Relaxed structures from a DFT study of Al on Hf's site near the interface of amorphous HfO2 on amorphous Al2O3

They can include metastable forms and reference structures, such as a clean host or a free molecule. Learned potentials proposed many of the starting structures, and made any amorphous part.

A periodic cell (Al53Hf39O158, net moment 1 μB), relaxed in r2SCAN:
250
Lattice="11 0 0 0 11 0 0 0 23.3476" pbc="T T T"
Al 1.461 2.211 0.111
Hf 10.974 6.551 0.308
O 2.207 0.658 0.549
Hf 4.782 2.293 0.478
O 9.783 2.958 0.594
O 3.886 5.613 0.611
O 6.812 7.197 0.583
Hf 1.32 9.831 0.563
Hf 8.194 1.766 0.8
Hf 7.867 8.849 1.167
Hf 4.514 10.081 1.153
O 9.57 7.813 1.322
O 8.434 10.887 1.418
O 1.17 7.934 1.479
O 4.318 7.906 1.495
O 7.512 5.002 1.6
O 1.085 2.514 1.898
Hf 5.503 5.862 1.944
O 4.39 1.073 2.027
O 5.103 3.758 1.988
Al 10.662 3.604 2.056
O 10.327 5.337 2.065
O 6.19 9.752 2.124
O 0.373 10.357 2.279
O 2.905 9.943 2.371
O 7.024 1.748 2.553
Hf 2.286 0.958 2.777
Hf 10.603 8.605 2.993
Hf 2.895 7.786 3.118
O 1.959 5.922 3.229
O 8.468 9.166 3.226
Hf 8.609 5.313 3.295
O 9.553 3.368 3.447
O 6.875 6.619 3.422
Hf 7.415 10.958 3.486
O 4.351 6.317 3.607
Hf 5.381 2.652 3.69
O 3.523 1.919 4.114
O 9.515 7.042 4.116
O 1.049 7.684 4.117
O 7.178 4.054 4.31
O 9.032 0.673 4.463
O 1.325 0.942 4.494
O 4.659 4.151 4.77
Hf 7.62 7.987 4.778
O 3.456 8.685 4.759
Hf 2.861 5.155 4.853
O 10.675 9.309 4.94
O 6.537 1.594 5.108
Hf 8.473 2.603 5.055
O 6.654 9.876 5.08
Hf 10.8 0.195 5.489
O 1.885 3.522 5.453
Hf 5.847 5.634 5.581
O 7.839 6.095 5.746
Hf 10.657 7.238 5.936
O 5.868 7.649 5.854
O 4.24 0.303 6.049
O 10.086 5.047 5.973
Hf 2.679 1.659 6.123
O 1.404 6.04 6.098
Hf 4.721 9.31 6.081
O 10.337 2.171 6.202
O 8.756 8.505 6.329
O 3.888 5.963 6.473
O 1.46 0.062 6.833
O 8.123 3.216 6.928
O 4.357 2.841 7.024
Hf 0.628 4.145 6.965
Hf 5.681 1.271 7.208
O 0.997 8.28 7.256
O 9.914 10.69 7.386
O 7.745 0.859 7.469
O 6.314 5.058 7.478
Hf 8.503 5.154 7.451
Hf 7.929 9.862 7.473
Hf 2.544 6.983 7.727
O 1.655 2.478 7.797
O 9.823 6.806 7.833
O 3.731 8.718 7.823
O 5.885 10.174 7.762
Hf 9.426 1.835 8.077
Hf 0.655 9.976 8.345
O 10.104 3.849 8.4
O 1.548 5.301 8.399
Hf 4.941 4.081 8.614
O 3.881 0.824 8.661
O 6.037 2.382 8.925
O 4.145 5.929 9.294
O 8.37 9.217 9.264
O 0.017 0.868 9.351
Hf 4.293 9.961 9.43
O 8.377 5.511 9.502
Hf 2.212 1.698 9.609
O 3.236 3.524 9.68
O 2.129 10.367 9.73
Hf 9.464 7.338 9.785
O 2.215 7.316 9.893
O 0 8.716 9.881
O 8.873 2.215 9.975
O 5.789 8.475 10.01
Hf 2.203 5.217 10.284
O 0.816 3.765 10.537
Hf 9.588 4.085 10.5
O 5.846 10.963 10.451
O 5.627 4.013 10.767
Hf 5.568 1.914 10.864
Hf 4.546 7.155 10.87
O 10.541 6.051 10.971
Hf 7.275 9.604 11.01
O 3.625 8.964 11.224
Hf 10.195 0.87 11.278
O 3.692 1.498 11.253
Hf 1.512 8.909 11.341
O 8.4 7.875 11.439
O 1.273 1.449 11.593
O 8.252 0.285 11.721
O 8.245 4.445 12.019
Al 6.516 4.771 12.034
O 3.209 5.965 11.993
O 6.152 6.513 12.004
O 10.162 2.726 12.1
O 10.966 10.12 12.078
Al 0.87 3.183 12.222
Al 2.72 1.203 12.737
O 6.441 2.062 12.679
Al 10.739 6.28 12.737
O 1.105 7.458 12.804
Al 7.508 7.345 12.933
O 6.864 9.101 12.957
O 0.647 4.788 13.081
O 2.104 10.441 13.206
Al 8.098 1.312 13.3
O 2.231 2.91 13.365
O 9.064 6.337 13.532
Al 2.721 6.601 13.617
O 4.21 0.635 13.671
O 9.808 0.727 13.651
O 6.564 4.586 13.821
Al 8.355 4.532 13.944
Al 0.312 10.653 13.859
O 3.513 8.186 13.986
Al 5.606 1.527 14.184
O 8.604 2.794 14.268
Al 3.548 10.002 14.269
O 7.005 0.454 14.502
O 4.349 5.86 14.464
Al 6.814 9.686 14.64
Al 1.508 4.077 14.677
O 6.736 7.305 14.701
O 0.841 1.181 14.878
Al 10.193 2.099 14.893
Al 4.876 7.527 15.002
Al 5.365 4.599 15.095
O 1.924 5.834 15.071
O 10.8 9.614 15.202
O 10.808 3.795 15.312
O 5.158 9.482 15.275
O 5.202 2.798 15.358
O 8.205 9.157 15.605
O 8.39 5.185 15.762
O 3.006 10.754 15.798
Al 8.178 7.278 15.861
O 2.369 3.171 15.995
Al 2.15 1.313 16.053
O 9.952 7.056 16.189
O 9.607 1.184 16.297
Al 9.299 10.386 16.346
Al 10.21 5.154 16.414
Al 0.029 8.432 16.5
O 4.284 7.348 16.668
O 5.825 4.865 16.849
Al 2.233 6.245 16.812
Al 4.287 10.283 17.025
Al 5.458 2.385 17.133
O 1.588 7.906 17.186
O 5.231 0.718 17.273
O 7.208 2.801 17.346
Al 7.61 4.599 17.289
O 0.682 5.481 17.345
O 7.319 7.153 17.455
Al 8.483 1.617 17.55
O 10.341 9.688 17.636
O 7.982 10.938 17.602
O 2.413 1.531 17.769
Al 2.499 3.373 17.791
Al 5.584 7.616 17.803
O 9.53 4.292 17.876
O 3.155 5.168 17.886
O 5.49 9.334 18.053
O 2.907 10.071 18.26
O 4.362 3.15 18.38
Al 4.866 4.954 18.417
Al 2.04 8.662 18.728
Al 6.869 10.212 18.718
O 1.126 3.542 18.961
Al 0.11 5.05 19.021
O 7.575 5.073 19.029
O 9.133 1.995 19.12
O 5.28 6.561 19.157
Al 7.992 6.902 19.208
Al 2.637 0.539 19.289
O 9.733 6.706 19.319
Al 10.651 10.349 19.269
Al 8.791 3.788 19.546
O 7.654 8.795 19.491
O 0.807 0.62 19.621
O 0.578 8.919 19.719
O 1.107 6.223 20.004
O 3.004 7.994 20.02
O 6.679 0.446 20.073
Al 0.932 2.318 20.237
O 5.333 4.401 20.234
O 2.698 2.062 20.313
Al 10.875 7.439 20.402
O 9.341 10.69 20.37
Al 8.264 1.239 20.52
Al 3.919 3.271 20.465
O 10.228 4.181 20.526
O 3.741 10.732 20.581
O 7.812 2.993 20.827
Al 2.638 6.422 20.849
Al 5.714 6.058 20.937
O 7.282 6.908 20.968
O 3.018 4.685 21.198
Al 7.197 8.643 21.189
Al 3.956 9.001 21.154
Al 5.289 0.324 21.272
O 5.658 9.417 21.418
O 5.02 2.258 21.49
Al 6.38 3.466 21.618
O 4.418 7.067 21.703
O 0.473 2.426 21.976
O 10.629 7.66 22.084
Al 9.405 10.458 22.119
O 8.514 0.974 22.299
Al 10.36 3.914 22.349
O 6.34 5.056 22.375
O 8.194 9.236 22.515
O 2.067 6.63 22.6
O 10.972 10.407 22.73
O 9.336 5.374 22.814
O 3.238 9.108 22.898
Al 2.595 4.817 22.973
O 5.213 0.352 23.083
O 6.679 2.714 23.289
O 3.005 3.1 23.317
O 0.808 4.597 23.288
Al 7.694 5.717 23.312
Al 3.611 7.282 23.312

A periodic cell (Al53Hf39O158, charge -1), relaxed in r2SCAN:
250
Lattice="11 0 0 0 11 0 0 0 23.3476" pbc="T T T"
O 0.768 4.514 0.118
Al 3.304 7.193 0.055
Hf 0.046 6.497 0.331
Hf 1.192 9.534 0.321
Hf 4.72 2.289 0.444
O 2.371 0.238 0.544
O 3.768 5.486 0.545
O 9.731 3.092 0.577
O 7.009 7.257 0.609
Hf 8.217 1.854 0.852
Hf 4.473 10.03 1.038
Hf 7.998 8.929 1.118
O 1.703 7.641 1.201
O 9.876 8.044 1.224
O 4.386 7.876 1.376
O 7.48 4.987 1.548
O 8.559 10.954 1.462
O 0.914 2.052 1.702
O 5.082 3.753 1.941
Hf 5.377 5.842 1.853
O 6.264 9.83 1.869
O 4.414 1.13 2.006
Al 0.004 3.726 2.042
O 10.216 5.458 1.987
O 0.718 9.892 2.283
O 7.071 1.765 2.62
Hf 2.298 0.835 2.733
O 3.29 9.964 2.659
O 1.444 4.336 2.943
Hf 2.84 8.003 3.109
Hf 10.586 8.399 3.141
Hf 8.534 5.208 3.241
O 8.406 9.046 3.201
O 3.811 6.264 3.27
O 9.559 3.404 3.423
Hf 7.335 10.893 3.422
O 6.584 6.429 3.484
Hf 5.313 2.658 3.664
O 1.095 7.207 3.726
O 3.467 1.878 4.099
O 9.405 6.939 4.146
O 7.093 3.946 4.325
O 1.281 0.795 4.438
Hf 2.465 5.026 4.366
O 8.975 0.52 4.474
O 4.483 4.269 4.55
Hf 7.456 7.872 4.737
O 6.322 9.697 4.745
Hf 8.452 2.498 4.961
O 3.202 8.477 5.001
O 10.744 9.137 5.015
O 6.475 1.497 5.101
Hf 10.77 0.095 5.486
O 1.867 3.462 5.515
Hf 5.745 5.488 5.646
O 7.761 6.024 5.756
O 5.695 7.495 5.839
O 4.173 0.228 6.04
O 1.479 6.02 6.015
Hf 10.662 7.151 6.031
Hf 4.649 9.255 6.027
Hf 2.634 1.609 6.061
O 10.325 2.05 6.15
O 10.147 5.091 6.077
O 8.519 8.602 6.23
O 1.428 0.007 6.827
O 8.186 3.173 6.831
O 3.967 5.571 6.824
O 4.321 2.766 6.858
Hf 0.702 4.133 7.004
Hf 5.645 1.229 7.164
O 0.994 8.178 7.308
Hf 8.493 5.106 7.447
O 9.912 10.617 7.415
O 7.72 0.839 7.514
O 6.388 4.939 7.529
Hf 7.929 9.845 7.58
Hf 2.639 6.906 7.696
O 5.883 10.107 7.673
O 1.647 2.434 7.814
O 9.676 6.923 7.812
O 3.744 8.663 7.873
Hf 9.43 1.812 8.04
Hf 0.674 9.912 8.342
O 10.112 3.806 8.39
Hf 4.753 4.143 8.4
O 1.503 5.346 8.427
O 3.879 0.785 8.642
O 5.92 2.451 8.823
O 0.026 0.831 9.348
O 4.105 5.935 9.359
O 8.392 9.218 9.359
Hf 4.311 9.937 9.432
O 8.422 5.491 9.508
Hf 2.225 1.656 9.597
O 3.208 3.521 9.676
O 2.14 10.332 9.737
Hf 9.448 7.329 9.833
O 10.994 8.699 9.908
O 8.863 2.197 9.956
O 2.205 7.315 9.956
O 5.801 8.467 10.037
Hf 2.192 5.237 10.323
O 5.898 10.991 10.383
Hf 9.594 4.053 10.497
O 0.793 3.784 10.558
Hf 5.567 1.99 10.773
O 5.612 4.032 10.815
Hf 4.559 7.144 10.913
O 10.552 6.056 10.998
Hf 7.264 9.623 11.055
O 3.717 1.484 11.225
O 3.649 8.965 11.249
Hf 10.219 0.832 11.257
Hf 1.53 8.883 11.34
O 8.4 7.873 11.484
O 1.291 1.445 11.582
O 8.29 0.266 11.746
O 8.275 4.455 12.038
O 3.211 5.958 12.036
O 6.164 6.511 12.049
O 10.159 2.681 12.092
Al 6.538 4.762 12.056
O 10.991 10.114 12.1
Al 0.864 3.166 12.225
O 6.481 2.07 12.626
Al 2.752 1.209 12.714
Al 10.751 6.275 12.759
O 1.121 7.452 12.842
Al 7.515 7.346 12.972
O 6.858 9.105 12.996
O 0.629 4.764 13.105
O 2.131 10.466 13.22
Al 8.137 1.342 13.284
O 2.241 2.908 13.357
O 4.251 0.654 13.647
O 9.084 6.344 13.567
Al 2.74 6.621 13.645
O 9.823 0.725 13.694
O 6.597 4.592 13.85
Al 0.337 10.669 13.87
Al 8.386 4.549 13.967
O 3.546 8.205 14.006
Al 5.642 1.571 14.135
O 8.642 2.813 14.279
Al 3.584 10.03 14.261
O 7.029 0.497 14.498
O 4.376 5.875 14.494
Al 1.522 4.083 14.677
O 6.764 7.301 14.74
Al 6.842 9.736 14.658
O 0.865 1.201 14.894
Al 10.217 2.108 14.917
Al 4.909 7.542 15.023
Al 5.397 4.617 15.121
O 1.943 5.837 15.082
O 10.831 9.634 15.221
O 5.189 9.509 15.292
O 5.239 2.807 15.365
O 10.838 3.802 15.358
O 8.227 9.186 15.618
O 8.428 5.196 15.797
O 3.067 10.804 15.783
Al 8.207 7.305 15.891
Al 2.194 1.342 16.04
O 2.412 3.198 15.989
O 9.979 7.078 16.219
O 9.647 1.212 16.334
Al 10.246 5.177 16.444
Al 9.33 10.414 16.358
Al 0.058 8.452 16.514
O 4.32 7.362 16.687
Al 2.266 6.256 16.821
O 5.856 4.89 16.877
Al 4.342 10.306 17.007
Al 5.508 2.402 17.14
O 1.624 7.921 17.166
O 5.294 0.733 17.325
Al 7.64 4.657 17.332
O 7.252 2.846 17.364
O 0.719 5.51 17.372
O 7.366 7.176 17.49
Al 8.515 1.649 17.578
O 10.352 9.694 17.647
O 8.016 10.971 17.618
O 2.474 1.547 17.751
Al 2.543 3.386 17.787
Al 5.622 7.633 17.821
O 9.585 4.373 17.942
O 3.193 5.182 17.901
O 5.529 9.35 18.04
O 2.953 10.07 18.21
O 4.408 3.167 18.396
Al 4.905 4.983 18.453
Al 2.107 8.66 18.707
Al 6.878 10.255 18.716
O 1.172 3.55 18.958
O 9.144 2.047 19.146
Al 0.163 5.055 19.056
O 7.622 5.132 19.072
O 5.326 6.589 19.178
Al 2.683 0.513 19.258
Al 8.016 6.972 19.282
Al 10.687 10.371 19.262
O 9.734 6.888 19.543
O 7.656 8.858 19.517
O 0.852 0.634 19.566
Al 8.826 3.842 19.593
O 0.674 8.984 19.709
O 1.118 6.264 19.996
O 3.062 7.928 19.959
O 6.709 0.444 20.099
Al 0.997 2.311 20.211
O 2.754 2.008 20.284
O 5.352 4.44 20.258
Al 3.976 3.227 20.41
O 9.436 10.769 20.414
Al 0.001 7.559 20.524
O 3.775 10.659 20.545
Al 8.275 1.286 20.551
O 10.269 4.231 20.554
Al 2.692 6.328 20.814
O 7.836 3.048 20.855
Al 5.715 6.095 20.988
O 7.268 6.976 21.018
O 2.994 4.553 21.147
Al 7.247 8.716 21.225
Al 3.983 8.902 21.157
Al 5.285 0.31 21.265
O 5.072 2.254 21.437
O 5.669 9.39 21.508
Al 6.397 3.485 21.661
O 4.335 6.995 21.734
O 0.476 2.42 21.915
O 0.058 8.11 22.235
Al 9.512 10.624 22.17
O 8.491 1.04 22.327
Al 10.389 3.889 22.384
O 6.378 5.094 22.405
O 1.954 6.39 22.456
O 8.357 9.306 22.469
O 9.431 5.554 22.716
O 3.126 9.005 22.8
Al 2.513 4.592 22.933
O 0.044 10.955 22.898
O 5.158 0.381 23.042
Al 1.322 1.648 23.336
O 6.658 2.714 23.309
O 2.852 2.831 23.257
Al 7.76 5.763 23.303

A periodic cell (Al53Hf39O158, charge +1), relaxed in r2SCAN:
250
Lattice="11 0 0 0 11 0 0 0 23.3476" pbc="T T T"
Al 1.514 2.06 0.039
O 6.723 2.736 0.002
Al 7.734 5.729 0.119
O 2.43 0.602 0.478
Hf 4.793 2.312 0.452
O 3.77 5.657 0.517
Hf 1.419 9.859 0.549
O 9.823 3.059 0.687
O 6.937 7.237 0.702
Hf 8.276 1.817 0.861
O 1.662 7.855 1.036
Hf 4.591 10.083 1.028
Hf 7.997 8.89 1.142
O 0.647 4.998 1.216
O 9.819 7.837 1.252
O 4.386 7.941 1.403
O 8.554 10.927 1.499
O 1.067 2.219 1.798
O 7.555 5.05 1.755
O 5.086 3.79 1.942
Hf 5.319 5.895 1.877
O 6.292 9.796 1.95
O 4.499 1.136 2.048
Al 0.018 3.584 2.343
O 0.524 10.072 2.339
O 3.062 10.016 2.35
O 7.129 1.801 2.633
Hf 2.392 0.959 2.823
Hf 2.842 8.009 3.008
Hf 10.583 8.458 3.121
O 3.733 6.236 3.229
O 8.421 9.041 3.22
O 1.127 4.402 3.435
Hf 7.383 10.93 3.441
O 9.511 3.535 3.453
Hf 8.277 5.207 3.604
O 6.431 6.457 3.599
O 1.107 7.273 3.582
Hf 5.353 2.694 3.694
O 9.416 6.882 4.079
O 3.536 1.917 4.174
O 9.033 0.535 4.481
O 1.335 0.883 4.498
O 7.028 3.897 4.47
O 4.49 4.289 4.578
Hf 2.48 5.133 4.577
Hf 7.409 7.939 4.754
O 3.297 8.695 4.777
O 6.38 9.755 4.806
O 10.749 9.122 5.012
O 6.525 1.473 5.102
Hf 8.473 2.457 5.064
Hf 10.832 0.069 5.504
O 2.014 3.511 5.707
Hf 5.612 5.585 5.698
O 7.714 6.008 5.702
O 1.253 6.051 6.021
O 5.771 7.617 5.977
O 4.226 0.283 6.06
O 9.985 5.014 6.084
Hf 10.47 7.153 6.06
Hf 4.622 9.294 6.057
Hf 2.676 1.635 6.213
O 10.299 2.063 6.18
O 8.587 8.531 6.216
O 3.741 5.967 6.43
O 8.074 3.112 6.912
O 1.437 10.981 6.857
O 4.4 2.816 7.011
Hf 0.597 4.102 7.004
Hf 5.698 1.229 7.191
O 0.857 8.184 7.311
O 9.905 10.584 7.388
O 7.751 0.774 7.504
O 6.249 5.004 7.538
Hf 8.391 5.056 7.49
Hf 7.911 9.787 7.563
Hf 2.478 6.952 7.684
O 5.87 10.118 7.71
O 9.57 6.852 7.844
O 3.631 8.711 7.823
O 1.537 2.391 7.869
Hf 9.434 1.754 8.108
O 10.036 3.778 8.413
O 1.461 5.3 8.392
Hf 0.626 9.907 8.389
O 3.808 0.777 8.617
Hf 4.902 3.996 8.691
O 6.01 2.295 8.96
O 4.108 5.868 9.304
O 10.955 0.766 9.386
O 8.374 9.207 9.35
Hf 4.246 9.921 9.421
O 8.345 5.438 9.534
Hf 2.182 1.643 9.639
O 3.167 3.495 9.666
O 2.101 10.329 9.766
O 2.197 7.285 9.899
Hf 9.41 7.29 9.856
O 10.968 8.648 9.926
O 8.842 2.15 9.993
O 5.768 8.434 9.992
Hf 2.164 5.208 10.287
O 5.814 10.909 10.433
O 0.777 3.743 10.546
Hf 9.565 4.022 10.524
O 5.602 3.949 10.794
Hf 5.606 1.847 10.914
Hf 4.528 7.113 10.858
O 10.513 6.011 10.995
Hf 7.225 9.572 11.055
O 3.705 1.481 11.238
O 3.614 8.926 11.223
Hf 10.162 0.815 11.317
Hf 1.5 8.869 11.364
O 8.352 7.834 11.475
O 1.266 1.418 11.601
O 8.211 0.251 11.767
O 8.226 4.398 12.039
O 3.191 5.933 11.995
O 6.125 6.467 12.012
O 10.149 2.681 12.115
Al 6.497 4.725 12.058
O 10.963 10.087 12.108
Al 0.86 3.15 12.228
Al 2.734 1.187 12.731
O 6.459 2.061 12.726
Al 10.731 6.245 12.76
O 1.098 7.426 12.819
Al 7.469 7.298 12.967
O 6.819 9.066 12.987
O 0.64 4.754 13.082
O 2.114 10.434 13.216
Al 8.101 1.3 13.344
O 2.238 2.888 13.359
O 9.052 6.302 13.542
O 4.249 0.609 13.632
Al 2.731 6.592 13.617
O 9.812 0.708 13.674
O 6.562 4.569 13.847
Al 0.331 10.648 13.876
Al 8.354 4.509 13.963
O 3.526 8.181 13.994
Al 5.611 1.512 14.217
O 8.612 2.778 14.302
Al 3.563 10 14.267
O 7.009 0.438 14.539
O 4.356 5.851 14.478
Al 1.515 4.073 14.668
O 6.735 7.282 14.727
Al 6.819 9.671 14.665
O 0.857 1.179 14.893
Al 10.21 2.091 14.912
Al 4.878 7.513 15.02
Al 5.36 4.585 15.116
O 1.936 5.825 15.056
O 10.807 9.608 15.202
O 10.819 3.786 15.311
O 5.165 9.475 15.309
O 5.194 2.781 15.389
O 8.216 9.145 15.614
O 8.406 5.174 15.776
O 3.067 10.814 15.779
Al 8.189 7.268 15.875
O 2.386 3.195 15.993
Al 2.182 1.342 16.053
O 9.969 7.043 16.179
O 9.644 1.186 16.325
Al 9.31 10.388 16.345
Al 10.232 5.15 16.405
Al 0.036 8.423 16.487
O 4.283 7.333 16.688
Al 2.273 6.241 16.794
O 5.839 4.845 16.864
Al 4.348 10.31 17.004
O 1.612 7.904 17.135
Al 5.492 2.401 17.165
O 5.288 0.732 17.327
O 7.242 2.805 17.347
Al 7.632 4.592 17.292
O 0.73 5.445 17.307
O 7.314 7.154 17.458
Al 8.514 1.626 17.571
O 10.348 9.681 17.625
O 8.013 10.949 17.608
O 2.482 1.575 17.767
Al 2.501 3.409 17.79
Al 5.586 7.626 17.819
O 9.579 4.298 17.893
O 3.196 5.168 17.896
O 5.524 9.343 18.06
O 2.955 10.111 18.199
Al 4.92 4.974 18.446
O 4.424 3.171 18.461
Al 2.119 8.689 18.64
Al 6.899 10.233 18.723
O 1.14 3.537 18.98
Al 0.123 5.037 18.979
O 7.596 5.073 19.022
O 9.128 2.042 19.15
O 5.307 6.571 19.183
O 9.739 6.727 19.204
Al 7.994 6.914 19.195
Al 10.702 10.384 19.229
Al 2.708 0.548 19.267
O 7.705 8.818 19.488
O 0.869 0.636 19.59
Al 8.819 3.828 19.571
O 0.673 8.972 19.629
O 1.145 6.262 19.857
O 3.093 8.005 19.909
O 6.75 0.474 20.089
Al 1.003 2.305 20.24
Al 10.922 7.492 20.188
O 2.76 2.047 20.339
O 5.431 4.435 20.314
Al 4.02 3.245 20.4
O 9.422 10.739 20.369
O 3.838 10.724 20.517
Al 8.316 1.277 20.566
O 10.233 4.273 20.564
Al 2.705 6.417 20.678
O 7.924 3.063 20.951
Al 5.73 6.103 21.014
O 7.309 6.923 20.968
O 3.054 4.663 21.062
Al 4.034 8.974 21.104
Al 7.271 8.663 21.186
Al 5.35 0.335 21.253
O 5.726 9.421 21.44
O 5.095 2.284 21.491
Al 6.439 3.521 21.683
O 4.383 7.09 21.707
O 10.568 7.824 21.835
O 0.467 2.418 21.963
Al 9.494 10.496 22.105
O 8.596 1.004 22.343
O 2.001 6.571 22.343
Al 10.224 3.854 22.364
O 6.369 5.112 22.5
O 8.28 9.274 22.502
Al 2.645 4.801 22.812
O 3.27 9.17 22.798
O 0.037 10.5 22.79
O 9.382 5.449 22.916
O 5.29 0.402 23.049
O 0.777 4.597 23.114
O 2.974 3.105 23.272
Hf 0.038 6.748 23.335
Al 3.353 7.362 23.326
